| formula | space group | system | functional | remark | result |
|---|---|---|---|---|---|
| hydroxylated monoclinic HfO₂(001), with 7.6 bridging OH per nm² | - | reaction O-H* + O-GaMe2* → (O)2GaMe* + CH4 (later ligand exchange; following O-H* + GaMe3 → O-GaMe2* + CH4; the grafted Ga is bonded to two O of the surface), slab area 1.06 nm² per cell | HSE06-D3(BJ)//r2SCAN+rVV10 | not checked against measurements | reaction energy to the infinitely separated products, at the most favorable site found -0.26 eV |
| BaF2(111) | - | reaction Ba* + 2 F* + H2(g) → Ba vacancy + BaHF(g) + HF(g) at a top Ba atom (originally bonded to 7 F), 1.48 nm² cell | rev-vdW-DF2//r2SCAN+rVV10 | r2SCAN+rVV10 missed its lab check on which materials etch | overall reaction energy per removed atom 7.86 eV |
| bare Ru(0001) surface | - | band of the antisymmetric W-F stretch of F bonded to Ru and W (the lower in wavenumber of 2 such; one mode per cell) at the reacting site before the step WF5* → WF4* + F* (earlier: WF6 dissociates at its bond to F), supercell cross-section 1.0 nm² | rev-vdW-DF2 | such values missed their lab check in r2SCAN+rVV10 | harmonic vibrational frequency 392 cm^-1 |
| GaAs | F-43m | Sb on As's site at the As core of the 90° Shockley partial, Burgers vector 1/6⟨112⟩, line along ⟨110⟩, glide plane (111), core structure: glide set, with the double-period reconstruction, one defect per 16.0 Å of line | DFT-r2SCAN | - | dNN(Sb) at the dislocation core, q = 0 2.58 angstrom; Löwdin charge on Sb at the dislocation core in charge state 0 0.34 e; separation between the most favourable binding site and the centre of the dislocation core in charge state 0 0.7 angstrom; Voronoi excess volume, before segregation, of its most favourable core site at charge 0 2.9 % |
| a-GaZnO (Ga:Zn = 1:1) | - | O atom (bonded to 2 Ga and 2 Zn at 1.89 to 2.28 Å) (the higher in coupling of 2 such), sample 4, generated by quenching, no defect introduced | HSE06 on r2SCAN geometries | such values missed their lab check; a learned potential made the glass | ¹⁷O quadrupolar coupling constant C_Q 4.18 MHz |
| the gas-phase dissociation VEt3(OH)⁺ → VEt2(OH) + C2H5⁺ | - | - | ωB97M-V//ωB97X-D3(BJ) | not checked against measurements | 0 K dissociation energy 3.02 eV |
| pristine Cu(111) | - | Al atom (in C2H6Al; bonded to 2 C, and to 3 Cu of the surface) of the adsorbed product of the step AlHMe2 → AlMe2* + H*, at a coverage of 1.14/nm² | r2SCAN ΔSCF on r2SCAN+rVV10 geometries | not checked against measurements; the product may have lower forms | core-level Al 2p3/2 binding-energy shift (relative to Al bonded to H and 2 C in gaseous AlHMe2, after adding the adsorbate-free surface's work function) -2.49 eV; initial-state part of the Al 2p3/2 shift (relative to Al bonded to H and 2 C in gaseous AlHMe2, after adding the adsorbate-free surface's work function) 0.78 eV; final-state (screening) part of the Al 2p3/2 shift (relative to Al bonded to H and 2 C in gaseous AlHMe2, after adding the adsorbate-free surface's work function) -3.27 eV |
| MgZnSe2 | P-4m2 | Ta on Mg's site, an ordered alloy | r2SCAN+rVV10 with HSE06 band edges | - | no-phonon line energy for electron trapping by the defect in charge state +2 1.64 eV; reorganization energy for electron capture by the q = +2 defect 0.31 eV; ⟨ħω⟩ (e⁻ capture, initial q = +2) 27 meV; lower bound to the Huang-Rhys S factor for electron capture at a centre in charge state +2 11.6; classical barrier for electron capture by multiphonon emission at a center of charge +2 1.42 eV; PL FWHM (300 K, electron capture, initial charge +2) 0.31 eV |
| a-InGaZnO (In:Ga:Zn = 1:1:4) | - | In atom (neighbours O at 2.06, 2.08 and 2.08 Å; nearest metal In at 3.27 Å; 2.82 Å from the defect) with the most spin in its sphere at an O vacancy holding one H (charge 0; as H on metal; the missing O was bonded to 1 Ga and 2 Zn; nearest metals Ga at 1.9 Å, Zn at 2.0 Å, Zn at 2.3 Å, In at 2.8 Å and Zn at 3.5 Å) | DFT-r2SCAN | a learned potential made the glass; it may ionize in a larger cell; this form is never the stable one in HSE06 | s-like net spin within the atom's PAW radius 0.148 electrons; atomic p spin population (PAW sphere) 0.082 electrons; nd↑ − nd↓ in the atom's PAW sphere 0.003 electrons |
| otherwise clean (112̄0)-oriented InN surface | - | reaction H2(g) + C2H5* → H* + C2H6(g) (exchange with a surface group; the molecule's H atom bonds to the surface group's C atom, and the rest of the molecule stays on the surface) at a surface In atom, adjacent N-H group, surface supercell of 1.40 nm² | transition-state theory on ωB97M-V//r2SCAN+rVV10 | not checked against measurements | log10(rate/s⁻¹) per free site from the gas at 1 Torr, 400 °C -8.4; log10(rate/s⁻¹) per free site from the gas at 1 Torr, 550 °C -6.2; log10(rate/s⁻¹) per free site from the gas at 1 Torr, 700 °C -4.8 |
| Zn₂SnO₄ (P₄₁₂₂) with 6.25% of the O sites occupied by F (3.1×10²¹ cm⁻³) | - | supercell with periodic neutral dopants, first shell 3 Zn and 1 Sn, lattice vectors of the undoped host (r2SCAN), local symmetry 1, scalar-relativistic (no SOC) | LAK on r2SCAN geometries | not checked against measurements; another form is close in energy, and other methods may prefer it | EF relative to the CB edge (undoped host, rigid bands, equal number of added electrons) 1.902 eV; density of states at the Fermi energy for a rigid-band model of the pristine host with equal electron density 3.5e+21 per eV per cm³ |
| rhodium | Fm3̄m, cubic | tensile axis ∥ [221], all other σij = 0 | RPBE | the same calculation in r2SCAN missed its lab check; in r2SCAN an instability sets in before the peak | ideal tensile strength (ITS, first local maximum in true stress) 21.2 GPa |
| RuTi | Pm-3m | Sc migration by the vacancy mechanism, starting from Sc on Ru's site and a vacancy of Ru, whose lowest pair has Sc moved to Ti's site | RPBE on r2SCAN geometries | not checked against measurements; a structure wasn't relaxed in its final electronic state; an upper bound; activation energies built on it missed their lab check | barrier to long-range 3D migration 4.12 eV; highest transition-state energy among the impurity hops, referenced to the ground-state impurity–vacancy complex 2.66 eV |
| (111)-oriented germanium in which every top surface atom carries one H atom | - | etch step (*Ge)GeH3 + HF(g) → *GeH + GeH3F(g) (HF breaking the last Ge-Ge back bond), supercell cross-section 1.25 nm² | transition-state theory on HSE06-D3(BJ)//r2SCAN+rVV10 with a ωB97M-V cluster correction | r2SCAN+rVV10 missed its lab check on barriers | log10(r/s⁻¹) for barrier crossing per vacant site from the gas at 1 Torr and 25 °C -26.9; log10(r/s⁻¹) for barrier crossing per vacant site from the gas at 1 Torr and 250 °C -14.3; log10(r/s⁻¹) for barrier crossing per vacant site from the gas at 1 Torr and 600 °C -7.4; log10 of the forward rate constant (s⁻¹) at 25 °C, starting from the adsorbed reactant -19.8 |
| bare Mo(110) | - | band of the skeletal bend at CH bonded to two C and two Mo (mixed with the bend of CH bonded to two C and two Mo; the higher in wavenumber of 2 such; one mode per cell) at the reacting site before the step C5H5* → C5H4* + H* (earlier: Cp is adsorbed alone), 1.1 nm² cell | rev-vdW-DF2 | such values missed their lab check in r2SCAN+rVV10 | harmonic vibrational frequency 704 cm^-1 |
| vapor-phase ligand redistribution GaF₃ + Al(N(CH₃)₂)3 → Ga(N(CH₃)₂)F₂ + Al(N(CH₃)₂)2F | - | - | ωB97X-D3(BJ) | - | length of the reacting Ga–F bond in the first reactant 1.73 angstrom; Mayer bond order of the first reactant's reacting gallium–fluorine bond 1.06; Hirshfeld charge of Ga in the first reactant 0.83 e; Al–N bond length (reacting bond, second reactant) 1.78 angstrom; second-reactant Mayer bond order for the Al–N bond that undergoes reaction 1.11; Hirshfeld charge at the Al center of the second reactant 0.58 e |
| a-InGaZnO (In:Ga:Zn = 10:1:1) | - | O atom (bonded to 3 In; 3.63 Å from the defect) at an O vacancy with one H 2.1 Å away (charge -1; as H on metal; the missing O was bonded to 3 In and 1 Zn; the metals nearest to the vacant site are In at 1.6 Å, In at 1.8 Å, Zn at 2.4 Å, In at 2.8 Å and In at 3.5 Å) | DFT-r2SCAN | such values missed their lab check; a learned potential made the glass; it may ionize in a larger cell; metals trap two of the electrons, and in HSE06 such forms are almost never as stable as charge +1 | ¹⁷O quadrupolar coupling constant C_Q -4.83 MHz; electric field gradient asymmetry parameter 0.85 |
| dissociation of adsorbed AlI₃ into adsorbed AlI₂ and I on the Cl-covered, Al-terminated Al₃Ta(110) surface (8.6 Cl nm⁻²) | - | cell cross-section 1.4 nm^2 | rev-vdW-DF2 | this method missed its lab check on clean surfaces' barriers; the layer has a lower arrangement that the search missed; the surface itself rearranges; counts from the reactant's rearranged layer; may include a further rebuilding of the surface; it binds differently on the clean surface | coverage-induced shift of the transition-state energy from its clean-surface value, both relative to the gas phase 2.77 eV |
| 4H-silicon carbide | - | Fᵢ–B_Si, 4H polytype, charge -1, spin 1/2, on the quasi-cubic site of Si, about C1 symmetry, nucleus: Si with 4 C at 1.83 to 1.89 Å, 4.29 Å from the atom with the most spin | PBEsol on HSE06 geometries | this charge is never the stable one; the isotropic part lacks core polarization | Si-29 contact hyperfine constant -30.5 MHz; silicon-29 dipolar hyperfine coupling constant (A∥ − A_iso)/2 -3.31 MHz |
| Mo-site-doped 2H-MoSe₂ (P63/mmc) with an atomic ratio Mn/(Mo + Mn) of 4.17% (6.7×10²⁰ cm⁻³) | - | bulk van der Waals crystal, ordered neutral dopants, lattice fixed at undoped-host r2SCAN+rVV10 values, mm2 (C2v) site, without spin-orbit coupling | TASK on r2SCAN+rVV10 geometries | not checked against measurements; another form is close in energy, and other methods may prefer it; the valence band edge is ill-defined | calculated majority-channel Mn d gap-level centroid, E − E_VBM 0.79 eV; calculated minimum energy of the spin-majority Mn d level in the band gap, measured from the valence band maximum 0.71 eV; calculated top of the majority-spin Mn d level in the gap above the valence band edge 0.85 eV; occupancy of the majority-spin Mn d-like gap state 0.0 %; localisation on the Mn atom of the majority-spin in-gap Mn d band 34 % |
| Hf single atom on a free-standing 1H-MoTe₂ monolayer with a single O-for-Te substitution in the top Te layer | - | - | RPBE on r2SCAN+rVV10 geometries | the same calculation in r2SCAN+rVV10 missed its lab check; the top is a crossing of two electronic states; the atom pulls one of the sheet's from its place | transition-state energy for penetration relative to the free atom -1.18 eV; relative energy of the pass-through transition state (zero: adatom on pristine sheet) 0.12 eV |
| a-GaZnO (Ga:Zn = 1:2) | - | O atom (bonded to 2 Ga and 1 Zn; 3.31 Å from the defect) at an O vacancy (charge +2; the missing O was bonded to 1 Ga and 2 Zn; nearest metals Zn at 2.0 Å, Ga at 2.0 Å, Zn at 2.2 Å, Ga at 3.2 Å and Zn at 3.2 Å) | DFT-r2SCAN | such values missed their lab check; a learned potential made the glass; includes a lasting rearrangement of the glass | ¹⁷O quadrupolar coupling constant C_Q 5.10 MHz; electric field gradient asymmetry parameter 0.39 |
| vacancy-compensated Er-doped Pca2₁ HfO₂, Er on 6.25% of cation sites and vacancies on 1.56% of O sites | - | (001) epitaxial film, biaxial strain of -2%, alloy modelled by one Hf₃₀Er₂O₆₃ SQS, spatially uniform switching via a tetragonal structure | DFT (LDA) | not checked against measurements | energy barrier for polarization reversal 54.7 meV per formula unit; energy difference between the reversed and initial states at fixed dopant positions 16.7 meV per formula unit; spontaneous polarisation along c, taken as half the switched charge 56.6 μC/cm2 |
| wurtzite zinc oxide | P6₃mc, hexagonal | S_O–Cu_Zn, most stable configuration of each charge state | DFT-HSE06 | its two charges lie on unlike sites or axes; not checked against measurements | defect level E(+2/+1) − Ev, hydrostatic strain with ΔV/V₀ = -1.5% 0.335 eV; ε(+2/+1) − E_VBM for the lowest-energy orientation under [100] uniaxial stress at +1% strain 0.475 eV |
| SiH2Cl2 adsorbed on Ru/Si-terminated CsCl-type RuSi(110) precovered with 6.2 CO per nm² | - | 0.97 nm² cell | RPBE//rev-vdW-DF2 | the same calculation in rev-vdW-DF2 missed its lab check on clean surfaces | binding energy to the surface (negative if bound) 0.30 eV |
| interstitial O in amorphous InGaZnO4 (cooled at 3 K/ps) | - | mean over sites, Fermi level at the conduction band minimum, against ½O2 | DFT-r2SCAN | a learned potential made the glass; not checked against measurements, and a related check on crystals missed | energy required to form the defect in charge state -2 -0.84 eV |
| Ta₄N₅ | I4/m, tetragonal | one B atom captured by the N monovacancy, the lowest of the inequivalent N sites, B coordinated by 5 Ta, vacancy formation included, B supplied by B₂H₆ releasing H₂, removed N to the pure element | r2SCAN+rVV10 on rescaled r2SCAN geometries | not checked against measurements | E_sol (no ZPE) 2.17 eV; solution energy with zero-point vibrational energy (ZPVE) evaluated at the r2SCAN level 1.86 eV |
| beta-Si3N4 | P63/m | B on Si's site next to Mg on Si's site, charge -2, spin 1/2, about Cs symmetry, nucleus: Si with 4 N at 1.72 to 1.74 Å, 3.36 Å from the atom with the most spin, mean of 2 alike | DFT-HSE06 | the isotropic part lacks core polarization | smallest-magnitude principal value of the ²⁹Si hyperfine tensor 0.88 MHz; ²⁹Si principal hyperfine coupling constant (intermediate in magnitude) 2.29 MHz; largest-magnitude principal value of the ²⁹Si hyperfine tensor 2.37 MHz |
| zinc-blende CdTe | F-43m | F on Te's site, in its lowest form at each charge | DD-r2SCAN | not checked against measurements | E(-1/+1) - E_VBM 1.47 eV; pressure coefficient of ε(+1/-1) − EV -129 meV/GPa; pressure coefficient of the energy separation from the (+1/-1) level up to the CBM 212 meV/GPa |
| AlH(CH₃)Cl_ads → AlH(CH₃)_ads + Cl_ads on aluminum-terminated Ni₂Al₃(101̄1) | - | - | optB88-vdW//rev-vdW-DF2 | this method puts whole depositions too far uphill | ΔEr (each adsorbed species calculated separately) -0.03 eV |
| amorphous SiO₂ surface bearing 1.4 free OH groups per square nanometer | - | etch step (*O)SiF3 + HCl(g) → *OH + SiClF3(g) (HCl breaking the last Si-O back bond; once the site has reacted with 2 HF), Si site, reactant r(Si-F) = 1.56, 1.57, 1.58 Å and r(Si-O) = 1.59 Å, rupture of the 1.59 Å bond, A_cell = 1.45 nm² | RPBE//r2SCAN+rVV10 | not checked against measurements; one patch of a glass that a learned potential made; one site of one small amorphous model; the surface is metastable, as it has a lower form | reactant adsorption energy (negative if bound) 0.11 eV; E_rxn (non-interacting products minus non-interacting reactants) 0.13 eV; adsorbed product complex energy with respect to the isolated reactants 0.42 eV; desorption energy of the gas-phase product -0.29 eV |
| molybdenum-doped P6₃mc ZnO with 1.39% substitution on the zinc sublattice (5.9×10²⁰ dopant atoms/cm³) | - | periodic doping, neutral charge state, lattice vectors held at pristine r2SCAN values, 3m symmetry at the dopant | DFT-r2SCAN | not checked against measurements | (EF − E_CBM)_SOC − (EF − E_CBM)_noSOC for the rigid-band pristine host with the same number of electrons 0.001 eV |